Simulation summary

Calculations on CuFNaO4S [C2/c] with DFT (r2SCAN) yield a largest atomic moment of 0.72 μB, a magnetisation of 0.00 T and a lead of parallel spins over the best other order of -25 meV per magnetic atom.

Calculations on BaFe2O2S2 [Pmna] with DFT (r2SCAN) yield a largest atomic moment of 3.26 μB, a magnetisation of 0.00 T and a lead of parallel spins over the best other order of -549 meV per magnetic atom.

With r2SCAN+U, we obtain for FeLiMnO4 [Imma] a largest atomic moment of 3.98 μB, a magnetisation of 0.33 T and a lead of parallel spins over the best other order of -34 meV per magnetic atom.

With DFT (r2SCAN), we obtain for As2Ca2Mn [P42/mcm] a largest atomic moment of 3.84 μB, a magnetisation of 0.00 T and a lead of parallel spins over the best other order of -283.7 meV per magnetic atom.

Calculations on Co6Ni16Si7 [I4/mmm] with DFT (r2SCAN) yield a largest atomic moment of 2.15 μB and a size of the spin polarisation at Fermi level of 35 %.

With DFT (PBE), we obtain for CrSeF [I41md] a largest atomic moment of 2.66 μB, a magnetisation of 0.61 T and a lead of parallel spins over the best other order of 35 meV per magnetic atom.

With r2SCAN+U, we obtain for CaO3V [C2/c] a largest atomic moment of 0.75 μB, a magnetisation of 0.00 T and a lead of parallel spins over the best other order of -18 meV per magnetic atom.

With DFT (r2SCAN), we obtain for copper uranate (CuUO4) [P21/c] a largest atomic moment of 0.64 μB, a magnetisation of 0.00 T and a lead of parallel spins over the best other order of -4 meV per magnetic atom.

Calculations on LiMn5O6 [C2/m] with r2SCAN+U yield a largest atomic moment of 4.15 μB, a magnetisation of 0.00 T, a size of the spin polarisation at Fermi level of 0.0 % and a lead of parallel spins over the best other order of -42 meV per magnetic atom.

Calculations on Cr2H3O6V [Cm] with r2SCAN+U+rVV10 yield a largest atomic moment of 2.42 μB, a magnetisation of 0.00 T and a lead of parallel spins over the best other order of -7 meV per magnetic atom.

Calculations on CrO4Ru [Cmmm] with r2SCAN+U yield a largest atomic moment of 2.11 μB, a magnetisation of 0.03 T and a size of the spin polarisation at Fermi level of 57 %.

With r2SCAN+U, we obtain for CoF6Rh [P-1] (remark: the magnetic order is undecided) a largest atomic moment of 2.71 μB, a magnetisation of 0.48 T and a lead of parallel spins over the best other order of 0.0 meV per magnetic atom.

With r2SCAN+U, we obtain for CoFe2O6Sn [R3] a largest atomic moment of 3.94 μB, a magnetisation of 0.32 T and a lead of parallel spins over the best other order of -119 meV per magnetic atom.

With r2SCAN+U, we obtain for MnO7Sr3Ti [I4mm] a largest atomic moment of 2.57 μB, a magnetisation of 0.00 T and a lead of parallel spins over the best other order of -42 meV per magnetic atom.

With DFT (r2SCAN), we obtain for AsCrNa [P4/nmm] a largest atomic moment of 3.12 μB, a magnetisation of 0.00 T, a size of the spin polarisation at Fermi level of 0.0 % and a lead of parallel spins over the best other order of -121 meV per magnetic atom.

With r2SCAN+U, we obtain for LiNa2NiO5Sb [P-1] (remark: the magnetic order is undecided) a largest atomic moment of 1.69 μB, a magnetisation of 0.22 T and a lead of parallel spins over the best other order of 0.0 meV per magnetic atom.

With vdW-DF3-opt2, we obtain for copper(II) pyroarsenate (Cu2As2O7) [C2/m] a largest atomic moment of 0.56 μB, a magnetisation of 0.00 T and a lead of parallel spins over the best other order of -45 meV per magnetic atom.

Calculations on CoMnO6SrTh [P-1] with DFT (r2SCAN) yield a largest atomic moment of 2.66 μB, a magnetisation of 0.60 T and a lead of parallel spins over the best other order of 6 meV per magnetic atom.

Calculations on Cl3NiTl [P63/mmc] with r2SCAN+U+rVV10 yield a largest atomic moment of 1.66 μB, a magnetisation of 0.00 T and a lead of parallel spins over the best other order of -9 meV per magnetic atom.

Calculations on CoNa2O3 [Cmcm] with hybrid DFT (HSE06) yield a largest atomic moment of 2.98 μB, a magnetisation of 0.00 T and a lead of parallel spins over the best other order of -495 meV per magnetic atom.

With DFT (r2SCAN), we obtain for EuO6TaTi [Cm] (remark: the magnetic order is undecided) a largest atomic moment of 5.96 μB, a magnetisation of 0.59 T and a lead of parallel spins over the best other order of 0.0 meV per magnetic atom.

With DFT (r2SCAN), we obtain for FeIK2O6 [R-3m] a largest atomic moment of 3.89 μB, a magnetisation of 0.00 T and a lead of parallel spins over the best other order of -77 meV per magnetic atom.

Calculations on CoLiNiSi [F-43m] with DFT (r2SCAN) yield a largest atomic moment of 0.98 μB, a magnetisation of 0.00 T, a size of the spin polarisation at Fermi level of 0.0 % and a lead of parallel spins over the best other order of -66 meV per magnetic atom.

With DFT (r2SCAN), we obtain for CsMnS2 [P-1] a largest atomic moment of 3.37 μB and a magnetisation of 0.00 T.

Calculations on U2Pt3Si [P63/mmc] with DFT (PBE) yield a largest atomic moment of 1.78 μB, a magnetisation of 0.46 T, a size of the spin polarisation at Fermi level of 57 % and a lead of parallel spins over the best other order of 12 meV per magnetic atom.

With r2SCAN+U, we obtain for F6Fe5H4O4 [P-1] a largest atomic moment of 3.49 μB, a magnetisation of 0.72 T and a lead of parallel spins over the best other order of -11.4 meV per magnetic atom.

Calculations on As3Li3Mn2Ni [P4/nmm] with DFT (r2SCAN) yield a largest atomic moment of 3.76 μB, a magnetisation of 0.00 T, a size of the spin polarisation at Fermi level of 0.0 % and a lead of parallel spins over the best other order of -485 meV per magnetic atom.

With r2SCAN+rVV10, we obtain for Cs2F6LiV [I4/mmm] a largest atomic moment of 1.52 μB, a magnetisation of 0.15 T and a lead of parallel spins over the best other order of 0.0 meV per magnetic atom.

With r2SCAN+U, we obtain for CrCsF4 [P4/mmm] a largest atomic moment of 2.37 μB, a magnetisation of 0.00 T and a lead of parallel spins over the best other order of -29 meV per magnetic atom.

With r2SCAN+U, we obtain for F5OV2 [Ima2] a largest atomic moment of 1.54 μB, a magnetisation of 0.26 T and a lead of parallel spins over the best other order of 1 meV per magnetic atom.

With r2SCAN+rVV10, we obtain for BrClCr2Se2 [P3m1] a largest atomic moment of 2.96 μB, a magnetisation of 0.53 T and a lead of parallel spins over the best other order of 0.0 meV per magnetic atom.

Calculations on Ca2Cu3Mn3O12 [P-1] with r2SCAN+U (remark: the magnetic order is undecided) yield a largest atomic moment of 2.67 μB, a magnetisation of 0.20 T and a lead of parallel spins over the best other order of -32 meV per magnetic atom.